Simulation summary

When Ga5P2As3 (Cm, No. 8) (external pressure of 6 GPa) is calculated with HSE06 (remark: without LO-TO splitting), the highest-frequency Γ mode without LO–TO splitting is 400 cm^-1.
We ran PBEsol on ZrNbVN3 (P6_322, No. 182) and found that its incompressibility is 290 GPa.
When cobalt triantimonide skutterudite is calculated with r2SCAN, the unit cell dimension a is 9.056 Å, the crystal density is 7.588 g/cc, the average nearest-neighbour interatomic distance is 2.528 Å, the minimum first-shell distance around Sb is 2.528 Å and the longest Sb–neighbour distance in the first coordination sphere is 2.528 Å. In the lab, CoSb3 (Im-3) shows a = 9.039 Å (skutterudite, 298 K) and a density of 7.64 g/cm³ (skutterudite).
When Cu2Bi2O2SSe (P4mm) is calculated with PBEsol+D3(BJ), the heat of formation is -0.80 eV per atom.
We ran PBEsol on Ca3PCl3 (Pm-3m, No. 221) and found that its incompressibility is 44 GPa.
We ran HISS on NbMo2 (Cmcm) (remark: without LO-TO splitting) and found that its highest-frequency Γ mode without LO–TO splitting is 280 cm^-1.
When TaPt (Cmcm, No. 63) (+1.5% biaxial strain parallel to (010)) is calculated with EAM (force field) (remark: without LO-TO splitting), the highest-frequency Γ mode without LO–TO splitting is 144 cm^-1.
When ZrMnCoGe (F-43m, No. 216) (same cell size and shape as TiMnCoGe) is calculated with r2SCAN, the magnetic moment per atom is 0.00 μB per atom.
We ran PET-OMat-S (machine-learned potential) on Na2Li4AcScP4 (C2/m, No. 12) and found that its GH is 35.36 GPa, its polycrystalline Young's modulus (Hill) is 83.36 GPa, its Γ-point frequency of the computational cell's topmost phonon branch is 460.6 cm^-1, its enthalpy of mixing ΔH_mix from the P-3m1 end members NaLi2AcP2 and NaLi2ScP2 is 53.23 meV atom⁻¹, its isotropic Poisson ratio (VRH) is 0.179 and its vL (polycrystal) is 5.082 km s⁻¹.
When SrCdSn2O6 (R3, No. 146) is calculated with PBEsol, the harmonic mean of the directional hole effective masses is 2.379 m_e, the GH is 70.09 GPa, the polycrystalline Young's modulus (Hill) is 182.1 GPa, the second-order elastic constant C11 is 278.0 GPa and the second-order elastic constant C12 is 127.2 GPa.
When Ga2Al3P3Sb2 (Imm2, No. 44) is calculated with PBEsol (remark: doubtful), the static εr is 13.4.
When CdZn4S3Te2 (R3m, No. 160) (external pressure of 4 GPa) is calculated with HSE06, the calculated band gap is 1.35 eV.
When Mg2SSe (R-3m, No. 166) (-3% biaxial strain parallel to (0001)) is calculated with WC, the calculated smallest direct gap is 2.732 eV.
When Cd4SnS5 (Imm2, No. 44) is calculated with HSE06, the calculated smallest direct gap is 2.163 eV.
We ran r2SCAN on ZnInAsTe (R3m, No. 160) and found that its volume is 28.6 A^3/atom.
We ran HSE06 on LiGdPtGe2 (I-4m2, No. 119) and found that its magnetic moment per atom is 1.43 μB per atom.
We ran r2SCAN on Fe2RuZn3 (P4/mmm, No. 123) and found that its lowest optical phonon frequency at Γ (imaginary shown as negative) is 110.3 cm^-1.
We ran r2SCAN on Sr2Ca4TeSe2S3 (C2, No. 5) and found that its mean high-frequency relative permittivity is 4.878 and its n∞ (orientational average) is 2.209.
When AlSiSe (R-3m) is calculated with r2SCAN+rVV10, the harmonic mean of the directional hole effective masses is 0.406 m_e.
When Co2Ni3Ag (P4/mmm, No. 123) (+0.75% biaxial strain parallel to (001)) is calculated with rVV10, the D(E) averaged from about 0.2 eV below to about 0.2 eV above EF is 1.121 states/eV per atom, the spin polarisation of the electronic states near the Fermi level is -73.03 % and the max. atomic spin moment ms is 1.717 Bohr magnetons.
When BaSrSc2S6 (Cm, No. 8) is calculated with r2SCAN (remark: without LO-TO splitting), the highest-frequency Γ mode without LO–TO splitting is 459 cm^-1.
We ran PBEsol on alpha-Bi2O3 (P21/c) (+1.6% biaxial strain in the (001) plane) and found that its energy difference ΔE with respect to the unstrained lattice is 3.049 meV atom⁻¹ and its average in-plane stress (σxx + σyy)/2 (tensile > 0) is 1.767 GPa.
We ran r2SCAN-L on GaAlB2N4 (Pm, No. 6) (+3% biaxial strain parallel to (010)) and found that its calculated smallest direct gap is 3.417 eV.
We ran MS1 on Mg3VRh4 (P4/mmm, No. 123) and found that its volume is 14.3 A^3/atom.